Within HSE06-D3(BJ)//r2SCAN+rVV10 with a ωB97M-V cluster correction, the etch step (*Ge)(*GeH)GeF2 + HF(g) + HF(g) → (*GeH)GeF3 + *GeH + HF(g) (HF breaking the Ge-Ge back bond, with a second HF as the proton's relay; once the site has reacted with 1 HF) on slab of Ge(110) whose top-layer atoms are each capped with one H (1.36 nm² cell) (remark: r2SCAN+rVV10 missed its lab check on barriers; a higher saddle may lie on the way; the relay never takes the proton) is found to have a barrier height ΔE‡ above the adsorbed pre-reaction complex of 1.93 eV, an energy of the transition state with respect to the infinitely separated reactants of 1.19 eV and an energy barrier for the reverse reaction, starting from an intermediate of 2.11 eV.
Within RPBE//r2SCAN+rVV10, the reaction C2H2(g) → C2H2* (addition to dangling bonds; one C atom bonds to each site) at two top atoms that face each other across a trough (bare Ge and bare Ge) on Si(110) with H termination away from the reaction site (1.25 nm² cell) (remark: r2SCAN+rVV10 missed its lab check on barriers; a lower path may exist) is found to have a ΔE‡ (from the adsorbed state) of 0.17 eV, an E_TS − E(separated reactants) of 0.27 eV, a reverse barrier of 1.73 eV and an overall energy barrier (largest rise from any state to a later one) of 0.27 eV.
The etch step (*N)SiF3 + CF4(g) → *N(CF3) + SiF4(g) (CF4 breaking the last Si-N back bond; once the site has reacted with 2 HF) on a-Si3N4 with coverages of 4.3 nm⁻² for F and 4.3 nm⁻² for NH (at the Si that starts bonded to F at 1.57, F at 1.58, F at 1.58 and N at 1.67 Å, whose 1.67 Å bond breaks, 1.16 nm² cell) was studied in r2SCAN+rVV10 (remark: this method missed its lab check on barriers; a structure isn't fully relaxed; its edge-sharing tetrahedra may be unusually reactive; one patch of a glass that a learned potential made; one site of one small amorphous model; the surface is metastable, as it has a lower form), where its barrier height ΔE‡ above the adsorbed pre-reaction complex equals 3.52 eV, its energy of the transition state with respect to the infinitely separated reactants equals 3.16 eV, its transition-state energy relative to the adsorbed products equals 4.11 eV and its overall energy barrier (largest increase from any state to a subsequent one, including desorption) equals 3.52 eV.
Within r2SCAN+rVV10, the reaction O-H* + WF6 → O-WF5* + HF (first ligand exchange) on dried amorphous SiO2, with strained, exposed Si and 1.4 free OH per nm² (1.45 nm² cell) (remark: this method missed its lab check on barriers; may bind too strongly, as part of the slab is held; one patch of a glass that a learned potential made) is found to have an intrinsic activation energy (adsorbed state to transition state) of 0.76 eV and an overall energy barrier including desorption (largest rise from any state to a subsequent one) of 0.76 eV.
The etch step (*Si)2(*SiH)Si• + CH3Cl(g) → (*Si)2(*SiH)SiCl + CH3(g) (the dangling bond taking Cl from CH3Cl) on Si(100)-(2×1):H with one H per dimer atom (1.18 nm² cell) was studied in rev-vdW-DF2//r2SCAN+rVV10 (remark: r2SCAN+rVV10 missed its lab check on barriers; semilocal DFT tends to lower or remove radicals' barriers), where its barrier height ΔE‡ above the adsorbed pre-reaction complex equals 0.25 eV, its energy of the transition state with respect to the infinitely separated reactants equals 0.00 eV, its transition-state energy relative to the adsorbed products equals 0.47 eV and its overall energy barrier (largest increase from any state to a subsequent one, including desorption) equals 0.25 eV.
Within r2SCAN+rVV10, the reaction W(CO)5* → W(CO)4* + CO* (further dissociation; following W(CO)6 → W(CO)5* + CO*; the grafted W is bonded to four Pt of the surface) on bare Pt(111) (1.07 nm² cell) (remark: not checked against measurements; its electronic state is in doubt) is found to have an activation energy barrier (E_a) of 0.18 eV and a reverse barrier of 0.13 eV.
Within RPBE//r2SCAN+rVV10, the ligand transfer F* + SiCl4 → Cl* + SiFCl3, which hands Cl to a top Al atom (originally bonded to 2 O and 2 F; already with 1 Cl in place of as many F) on fluorinated α-Al2O3(0001), θ(F) = 10.2 nm⁻² (1.37 nm² cell) (remark: r2SCAN+rVV10 missed its lab check on barriers; a lower path may exist; the starting surface has a lower form) is found to have a barrier height measured from the adsorbed state of 2.10 eV, an E_TS − E_separated reactants of 2.53 eV and an E_TS − E_products(ads) of 1.04 eV.
The reaction O-H* + O-Sn(NMe2)3* → (O)2Sn(NMe2)2* + HNMe2 (later ligand exchange; following O-H* + Sn(NMe2)4 → O-Sn(NMe2)3* + HNMe2; the grafted Sn is bonded to two O of the surface) on hydroxylated m-HfO2(-111) with 2.3 terminal and 2.3 bridging OH groups per nm² (1.31 nm² cell) was studied in rev-vdW-DF2//r2SCAN+rVV10 (remark: r2SCAN+rVV10 missed its lab check on barriers), where its activation energy barrier (E_a) equals 1.01 eV and its barrier for the back reaction of the adsorbed products equals 0.39 eV.
Within RPBE//r2SCAN+rVV10, the ligand transfer F* + BCl3 → Cl* + BFCl2, which hands Cl to a top La atom (originally bonded to 9 F; already with 1 Cl in place of as many F) on LaF3(0001) (1.33 nm² cell) (remark: r2SCAN+rVV10 missed its lab check on barriers; a lower path may exist; other bonds change too) is found to have a barrier height measured from the adsorbed state of 0.56 eV, an E_TS − E_separated reactants of 0.51 eV and an E_TS − E_products(ads) of 0.74 eV.
The reaction O-AlMe2* + H2O → O-AlMe(OH)* + CH4 (co-reactant's ligand exchange; following O-H* + AlMe3 → O-AlMe2* + CH4; the grafted Al is bonded to one O and one OH of the surface) on hydroxylated hexagonal La2O3(0001) surface with 10.0 OH/nm² (1.20 nm² cell) was studied in HSE06-D3(BJ)//r2SCAN+rVV10 (remark: r2SCAN+rVV10 missed its lab check on barriers; a higher saddle may lie on the way; the barrier may be largely the molecule's release from another site), where its ΔE‡ (from the adsorbed state) equals 1.24 eV, its E_TS − E(separated reactants) equals 0.22 eV and its barrier for the back reaction of the adsorbed products equals 1.95 eV.
Within rev-vdW-DF2//r2SCAN+rVV10, the reaction C2H5* + H* → C2H6(g) (recombinative desorption) at a threefold atom at the trench's edge and the dimer atom that it bears (Ga-C2H5 and As-H) on otherwise pristine GaAs(001)-(2×4)β2 (2.55 nm² cell) (remark: r2SCAN+rVV10 missed its lab check on barriers; a higher saddle may lie on the way; the surface rearranged as it relaxed) is found to have an activation energy barrier (E_a) of 1.58 eV and a barrier for the back reaction of the adsorbed products of 1.95 eV.
Within rev-vdW-DF2 on r2SCAN+rVV10 geometries, the reaction Si-O + NH3 → Si-NH2 + H-O of one molecule with one Si-O bond in a-La2Si2O7 (at one 1.64 Å bond picked for a low product, with the attacked Si bonded to 4 O, and the leaving O to 1 Si and 2 La at angles of 86° and 165° to the bond) (remark: barely checked against measurements; a learned potential made the glass; other bonds change too; probably about 0.2 eV too low, to judge by coupled cluster on molecules; the search is unsure in glasses with a metal; includes the molecule's move from another atom, where it may react more easily) is found to have an activation energy relative to the molecule's lowest-energy state next to the bond of 2.65 eV.
Within PBE0-D3(BJ) on r2SCAN+rVV10 geometries, the reaction Al-N + NH3 → Al-NH2 + H-N of one molecule with one Al-N bond in a-Al3O3N (at one 1.92 Å bond picked as typical, with the attacked Al bonded to 2 O and 2 N, and the leaving N to 4 Al at angles of 100°, 101° and 113° to the bond) (remark: barely checked against measurements; a learned potential made the glass; other bonds change too; probably about 0.2 eV too low, to judge by coupled cluster on molecules; the search is unsure in glasses with a metal; includes the molecule's move from another atom, where it may react more easily) is found to have an activation energy relative to the molecule's lowest-energy state next to the bond of 1.95 eV.
Within RPBE//r2SCAN+rVV10, the reaction N2H4(g) + H* → N2H3* + H2(g) (exchange with a surface group; the molecule's H atom bonds to the surface group's H atom, and the rest of the molecule stays on the surface) at a surface Ga atom on H-covered GaN(0001) (H on three top atoms in four, 1.05 nm² cell) (remark: not checked against measurements) is found to have a ΔE‡ (from an intermediate) of 1.52 eV, an E_TS − E(separated reactants) of 0.33 eV and a reverse reaction barrier measured from an intermediate of 1.07 eV.
Within rev-vdW-DF2//r2SCAN+rVV10, the reaction As(CH3)3(g) → As(CH3)2* + CH3* (dissociative adsorption; As(CH3)2 goes to the As atom and CH3 to the In atom) at two bonded surface atoms (bare In and bare As) on clean InAs (110) (1.57 nm² cell) (remark: r2SCAN+rVV10 missed its lab check on barriers; a lower path may exist) is found to have a ΔE‡ (from the adsorbed state) of 2.22 eV, an E_TS − E(separated reactants) of 1.35 eV and a reverse barrier of 2.02 eV.
Within r2SCAN+rVV10, the etch step *RuF2 + *F → RuF3(g) (the Ru is an adatom, and takes F from the terrace) on F-covered Ru(10-10) (4.4 F atoms per nm² on the terrace) (0.92 nm² cell) (remark: not checked against measurements; its electronic state is in doubt; r2SCAN+rVV10's magnetism here may be an artefact) is found to have a forward activation energy of 0.10 eV and an E_TS − E_products(ads) of 0.08 eV.
The reaction PH3(g) → PH2* + H* (dissociative adsorption; PH2 goes to the Al atom and H to the N atom) at two top atoms that face each other across a trough (bare Al and bare N) on bare AlN(10-10) (1.23 nm² cell) was studied in rev-vdW-DF2//r2SCAN+rVV10 (remark: r2SCAN+rVV10 missed its lab check on barriers), where its intrinsic activation energy (adsorbed state to transition state) equals 0.30 eV, its barrier height measured from the separated reactants equals -0.78 eV and its reverse barrier equals 0.96 eV.
The reaction Si-Si + HCl → Si-Cl + H-Si of one molecule with one Si-Si bond in a-Si:H with 10 at.% H (H12Si108 model) (at one 2.33 Å bond picked for a low transition state, with the attacked Si bonded to 4 Si, and the leaving Si to 4 Si at angles of 89°, 111° and 134° to the bond) was studied in r2SCAN+rVV10 (remark: barely checked against measurements; a learned potential made the glass; other bonds change too; probably about 0.2 eV too low, to judge by coupled cluster on molecules), where its activation energy relative to the molecule's lowest-energy state next to the bond equals 0.60 eV.
The reaction BCl3 → BCl2* + Cl* (dissociative adsorption) on clean Ta(110) (1.23 nm² cell) was studied in RPBE//r2SCAN+rVV10 (remark: r2SCAN+rVV10 missed its lab check on barriers), where its ΔE‡ (from the adsorbed state) equals 0.12 eV, its E_TS − E(separated reactants) equals -1.04 eV and its reverse barrier equals 1.25 eV.
Within rev-vdW-DF2//r2SCAN+rVV10, the reaction O-H* + AlCl3 → O-AlCl2* + HCl (first ligand exchange) on hydroxylated anatase TiO2(001) (4.7 terminal OH nm⁻²) (1.28 nm² cell) (remark: r2SCAN+rVV10 missed its lab check on barriers) is found to have an activation energy (largest minimum-to-saddle rise) of 0.91 eV, an E_TS − E(separated reactants) of -1.09 eV and a reverse reaction barrier measured from an intermediate of 0.62 eV.
The reaction Sn-O + H2O → Sn-OH + H-O of one molecule with one Sn-O bond in a-SnO2 (at one 1.93 Å bond picked for a low transition state, with the attacked Sn bonded to 5 O, and the leaving O to 2 Sn at an angle of 128° to the bond) was studied in PBE0-D3(BJ) on r2SCAN+rVV10 geometries (remark: barely checked against measurements; a learned potential made the glass; probably about 0.2 eV too low, to judge by coupled cluster on molecules; the search is unsure in glasses with a metal; next to no barrier is left with zero-point energy; the attacked bond doesn't fully break), where its activation energy relative to the molecule's lowest-energy state next to the bond equals 0.03 eV.
Within rev-vdW-DF2//r2SCAN+rVV10, the reaction AsH3(g) + Cl* → AsH2* + HCl(g) (exchange with a surface group; the molecule's H atom bonds to the surface group's Cl atom, and the rest of the molecule stays on the surface) at a surface Al atom on AlAs(110) slab, otherwise clean (a neighbouring As bears H, 1.36 nm² cell) (remark: not checked against measurements; the barrier may be largely the molecule's release from another site; the saddle may be that of another motion) is found to have an intrinsic activation energy (adsorbed state to transition state) of 1.73 eV, a barrier height measured from the separated reactants of 0.84 eV, a transition-state energy relative to the adsorbed products of 0.07 eV and an overall energy barrier including desorption (largest rise from any state to a subsequent one) of 2.14 eV.
Within RPBE//r2SCAN+rVV10, the etch step *GaBr + HBr(g) → *GaBr-Br + H (on 1 P), where Br is shared with Ga (HBr splitting its H-Br bond; once the site has reacted with 1 HBr) on bare (110) facet of GaP (1.25 nm² cell) (remark: not checked against measurements; a barrierless path may exist; a higher saddle may lie on the way; the saddle covers only a later part of the step) is found to have an energy barrier from the start of the reaction path of 0.78 eV and an E_TS − E_separated reactants of -0.32 eV.
The ligand transfer F* + AlCl(CH3)2 → Cl* + AlF(CH3)2, which hands Cl to the added Zr atom (originally bonded to 6 F; already with 1 Cl in place of as many F) on β-ZrF4(100) with one added ZrF4 unit (1.54 nm² cell) was studied in RPBE//r2SCAN+rVV10 (remark: r2SCAN+rVV10 missed its lab check on barriers; a lower path may exist), where its barrier height measured from the adsorbed state equals 0.66 eV, its E_TS − E_separated reactants equals 0.06 eV and its E_TS − E_products(ads) equals 0.55 eV.